compound; system; method; remark; result; measured
Fd-3m MgAl2O4(100)/Fm-3m CaSe(100) heterointerface; -; r2SCAN+rVV10 with HSE06 band edges; -; "valence offset (film less substrate) -2.50 eV; conduction offset (film less substrate) 1.93 eV"; -
Au3Pt/a-Al2O3 interface; -; r²SCAN; "a learned potential made the glass; this method failed a lab check: effective work function on HfO₂"; effective work function 5.196 eV; -
film of P42/nmc ZrO2(001) on Fm-3m MgO(100); -; r2SCAN+rVV10; -; "work of separation 0.92 J/m²; shortest distance across 2.01 Å; interface dipole 1.05 eV"; -
Ba0.5Sr0.5Hf0.25Ti0.75O3/NaNbO3 heterostructure grown on NaNbO3(001); -; a dielectric-dependent hybrid + spin-orbit coupling; -; "hole barrier from the first layer into the second 0.193 eV; theoretical first layer's gap 3.631 eV; theoretical second layer's gap 3.531 eV"; -
rutile-type IrO2(101) covered by Al(111); -; r2SCAN+rVV10; this method failed its lab check; "work of separation 4.11 J/m²; work of adhesion (at most twice the metal's surface energy) 2.06 J/m²; contact angle 0 degrees"; -
Y0.5La0.5ScO3/BaTiO3 heterostructure grown on BaTiO3(001); -; a dielectric-dependent hybrid + spin-orbit coupling; -; "hole barrier from the first layer into the second -0.315 eV; theoretical first layer's gap 6.317 eV; theoretical second layer's gap 3.187 eV"; -
I4/mmm Nd2O2Te(103) on Pnma LaYO3(100); -; r2SCAN+rVV10; -; "work of separation 1.22 J/m²; shortest distance across 2.29 Å; interface dipole 0.34 eV"; -
film of P6/mmm ThNi2(10-10) on Pnma Bi2S3(100); -; r2SCAN+rVV10; -; "shortest distance across 2.08 Å; interface dipole -0.19 eV"; -
P63/mmc Ti2AlN(0001) on I-42d ZnSnSb2(110); -; r2SCAN+rVV10 with HSE06 band edges; this method failed a lab check: a barrier's change between two metals on one substrate; "electron barrier 0.19 eV; hole barrier 0.18 eV"; -
film of P4/mmm BaNb4O6(001) on P63mc BeO(10-10); -; r2SCAN+rVV10; -; "shortest distance across 1.73 Å; interface dipole -3.26 eV"; -
film of P63/mmc BN(0001) on Pm-3m Ca3SnO(110); -; r2SCAN+rVV10; -; "work of separation 0.30 J/m²; shortest distance across 2.80 Å; interface dipole -0.58 eV"; -
film of I4/mcm Mo5Ge3(100) on P4/nmm InBi(001); -; r2SCAN+rVV10; -; "work of separation 1.49 J/m²; shortest distance across 2.82 Å; contact potential -0.29 eV"; -
Al2O3(11−20) (corundum type) covered by Cu(001); -; r2SCAN+rVV10; this method failed a lab check: a work of adhesion's change between two substrates; "work of separation 1.21 J/m²; work of adhesion (at most twice the metal's surface energy) 1.21 J/m²; contact angle 114 degrees"; Cu on Al2O3 (α): work of adhesion 0.475 J/m² (solid metal, hydrogen atmosphere, high temperature, contact angle)
film of Fm-3m ScAs(100) on Fd-3m LuRh2(100); -; r2SCAN+rVV10; -; "work of separation 2.60 J/m²; shortest distance across 2.55 Å; contact potential -0.06 eV"; -
Pna21 CdP2(010) on P-4m2 HgCdTe2(100) [zincblende (110)]; -; r2SCAN+rVV10 with HSE06 band edges; -; "valence offset (film less substrate) -0.15 eV; conduction offset (film less substrate) 1.54 eV"; -
β-YF3-type YF3(010) covered by Sr(111); -; r2SCAN+rVV10; this method failed its lab check; "work of separation 0.55 J/m²; work of adhesion (at most twice the metal's surface energy) 0.55 J/m²; contact angle 74 degrees"; -
Sn-ended orthorhombic perovskite-type CaSnO3(010) covered by Cr(110); -; r2SCAN+rVV10 with HSE06 band edges; the interface didn't stay intact; electron barrier 0.67 eV; -
I-42d AgGaSe2(110) on I-42d AgInS2(110), fit 2; -; r2SCAN+rVV10 with dielectric-dependent hybrid r2SCAN band edges; not checked against measurements; "valence offset (film less substrate) 0.37 eV; conduction offset (film less substrate) 0.22 eV"; -
orthorhombic perovskite-type LaScO3(001) covered by AgMg(110); -; r2SCAN+rVV10; this method failed a lab check: a work of adhesion's change between two substrates; "work of separation 1.37 J/m²; work of adhesion (at most twice the metal's surface energy) 1.37 J/m²; contact angle 75 degrees"; -
β-Ga2O3/β-AlGaO3 on β-AlGaO3(010); -; a dielectric-dependent hybrid + spin-orbit coupling; -; "electron barrier from the first layer into the second 1.153 eV; theoretical first layer's gap 5.234 eV; theoretical second layer's gap 6.405 eV"; -
CoO-ended delafossite-type PtCoO2(01−11) covered by Ta(110); -; r2SCAN+rVV10; this method failed its lab check; "work of separation 4.19 J/m²; work of adhesion (at most twice the metal's surface energy) 4.19 J/m²; contact angle 62 degrees"; -
P63/mmc Ho(10-10) on I-42d CaGeN2(100); -; r2SCAN+rVV10 with HSE06 band edges; "this method failed a lab check: a barrier's change between two metals on one substrate; 4f levels left out"; "electron barrier 1.67 eV; hole barrier 2.34 eV"; -
I41/amd BaCu2O2(101) on Fm-3m MgO(100); -; r2SCAN+rVV10 with HSE06 band edges; -; "valence offset (film less substrate) 1.47 eV; conduction offset (film less substrate) -2.63 eV"; -
Pnma TiB(101) on P-3m1 HfS2(0001); -; r2SCAN+rVV10; -; "shortest distance across 2.30 Å; interface dipole -1.31 eV"; -
CoSn2 on Si(111); -; r2SCAN with HSE06 band edges; this method failed its lab check; "electron barrier 0.64 eV; hole barrier 0.47 eV"; -
Bi in place of Si at the interface of NiSi2(111) on Si(111), type B; 1.95×10¹⁴ per cm²; HSE; "a nearly equal site gives another shift; an idealized interface; the same calculation in r2SCAN failed its lab check"; "segregation energy (from the interior of Si) -0.73 eV; segregation energy (from the interior of NiSi2) -1.74 eV; partition energy (inside NiSi2 less inside Si) 1.01 eV; shift of the electron barrier (doped less clean) -0.41 eV"; -
TiAl(101) on TiSi(110) (FeB structure); -; r2SCAN+rVV10; -; spacing 1.85 Å; -
zircon-type ZrSiO4(100) covered by Mo(110); -; r2SCAN+rVV10 with HSE06 band edges; -; electron barrier 1.91 eV; -
Fm-3m ScSe(100) on Im-3m Li(100); -; r2SCAN+rVV10; -; "work of separation 0.73 J/m²; shortest distance across 2.38 Å; contact potential -0.10 eV"; -
MoSi-ended A15-type Mo3Si(001) covered by Al3Sc(111); -; r2SCAN+rVV10; -; spacing 2.16 Å; -
Ti3Co/a-HfO2 interface; -; r2SCAN with HSE06 band edges; "a learned potential made the glass; doubtful"; hole barrier 4.334 eV; -
film of Pm-3m BaZrO3(100) on Fm-3m VN(100); -; r2SCAN+rVV10; "carriers leaked into the film; it rests on a soft mode; an idealized interface; this method failed its lab check"; "inverse interface capacitance with relaxed ions 1.0 m²/F; added equivalent oxide thickness with relaxed ions 0.3 Å"; -